{"formula": "ordered CdS₀.₅Se₀.₅", "sg": "R-3m", "xc": "DFT (PBEsol)", "unit-cell edge length a [angstrom]": 3.901, "unit cell dimension c [angstrom]": 19.15}
{"formula": "ordered AlP₀.₇₅As₀.₂₅", "sg": "Cm", "xc": "DFT (PBEsol)", "remark": "doubtful", "electron effective mass [m_e]": 0.31}
{"formula": "PtPdGe₂", "sg": "Pmc2₁", "case": "(0 1 0) face, 6.1 Å film", "xc": "BLYP", "remark": "doubtful: it includes the strain energy of another functional's geometry", "E_surf [J/m^2]": 0.98}
{"formula": "Bi₃SbSeTe₅", "sg": "Cm", "xc": "PET-MAD-S 1.6 (machine-learned potential)", "bulk modulus B [GPa]": 25}
{"formula": "TaNbN2", "sg": "P-6m2", "xc": "DFT-LDA", "electronic density of states near the Fermi level (within about 0.2 eV) [states/eV per atom]": 0.079}
{"formula": "RuNiGe₂", "sg": "P4/mmm", "case": "(1 1 0) face, 4.3 Å film", "xc": "DFT (PBE)", "electronic density of states near the Fermi level (within about 0.2 eV) [states/eV per atom]": 0.760}
{"formula": "ordered MoSe₁.₅Te₀.₅", "sg": "Pmc2₁", "xc": "DFT (PBE)", "remark": "doubtful: it includes the strain energy of another functional's geometry", "ΔE_f [eV atom⁻¹]": -0.55}
{"formula": "PtAu", "sg": "P-6m2", "case": "Li substituting for Au, 1 in 18", "xc": "DFT (PBEsol)", "unit-cell edge length a [angstrom]": 2.772, "unit cell dimension c [angstrom]": 4.769, "⟨d_NN⟩ (dopant site, 12-fold coordination) [angstrom]": 2.786, "volume change per atom [%]": -0.845}
{"formula": "GaAl₅N₆", "sg": "Cm", "case": "neutral Al-site vacancy (site 2 of 5), 36-atom cell, from the pure elements", "xc": "TPSS", "remark": "doubtful: it includes the strain energy of another functional's geometry", "energy of formation [eV]": 9.10}
{"formula": "CoNiAl₂", "sg": "Pmma", "xc": "DFT (PBE)", "remark": "doubtful: it includes the strain energy of another functional's geometry", "ΔE_f [eV atom⁻¹]": -0.60}
{"formula": "SnGeBi₄Te₈", "sg": "P-1", "case": "Br substitutional on Te (site 2 of 4), 1 in 16", "xc": "rVV10", "ΔE_sub [eV]": -0.49}
{"formula": "Ba₃CaZr₄O₁₂", "sg": "P-42m", "xc": "r2SCAN meta-GGA", "electron effective mass [m_e]": 0.70}
{"formula": "TiSn₃S₈", "sg": "R-3m", "case": "neutral interstitial Ti, 24-atom cell, from the pure elements", "xc": "DFT (PBE)", "energy of formation [eV]": -2.41}
{"formula": "ordered HgSe₀.₅Te₀.₅", "sg": "R3m", "case": "(11-20) face, 4.6 Å film", "xc": "HSE03", "calculated bandgap energy [eV]": 1.72}
{"formula": "cassiterite (tin(IV) oxide)", "case": "F substitutional on O, under +3% of biaxial strain in the (001) plane, 6.25% F", "xc": "PBE+D3", "calculated electronic gap between occupied and empty levels [eV]": 0.000}
{"formula": "In₃GaSe₃S", "sg": "Pm", "case": "sheet, 1 layer", "xc": "DFT-LDA", "electron effective mass [m_e]": 0.17}
{"formula": "NiFe", "sg": "R-3m", "case": "(11-20) surface, 5.0 Å film", "xc": "MACE-MPA-0 (machine-learned potential)", "E_surf [J/m^2]": 2.34}
{"formula": "lanthanum copper oxysulfide (LaCuOS)", "sg": "P4/nmm", "xc": "MACE-MPA-0 (machine-learned potential)", "ΔE_f [eV atom⁻¹]": -2.13}
{"formula": "Cd₇S₅Se₂", "sg": "R3m", "case": "neutral antisite Se on the S sublattice (site 1 of 5), 42-atom cell, from the pure elements", "xc": "PET-OMat-S (machine-learned potential)", "energy of formation [eV]": 0.06}
{"formula": "GeSi₁₁", "sg": "Cm", "case": "neutral Si-site vacancy (site 11 of 11), 36-atom cell", "xc": "SCAN", "remark": "doubtful: the moment doesn't fit the electron count, so bands are partly filled on this k-mesh", "calculated electronic gap between occupied and empty levels [eV]": 0.000}
{"formula": "Ge₁₁Si", "sg": "P1", "xc": "DFT (PBE)", "unit-cell edge length a [angstrom]": 4.066, "b [angstrom]": 7.023, "unit cell dimension c [angstrom]": 10.73}
{"formula": "ordered Ga₀.₆Al₀.₄Sb", "sg": "Cm", "xc": "DFT (PBE)", "calculated electronic gap between occupied and empty levels [eV]": 0.088}
{"formula": "SnGe", "sg": "F-43m", "case": "(110) surface, 4.4 Å film, hydrogen-capped", "xc": "AM05", "IP [eV]": 4.82}
{"formula": "LaYO3", "sg": "P21/m", "case": "(010) surface, 5.6 Å film", "xc": "r2SCAN meta-GGA", "remark": "doubtful: it includes the strain energy of another functional's geometry", "E_surf [J/m^2]": 1.33}